At the HSE06 level, Al$_{2}$PAs [No. 123] shows a calculated VBM–CBM gap of 0.00 eV.

According to HSE06, the Ta-Pt-Sn compound TaPt$_{6}$Sn [No. 123] (-1.5% equibiaxial strain in (001)) has a calculated VBM–CBM gap of 0.00 eV.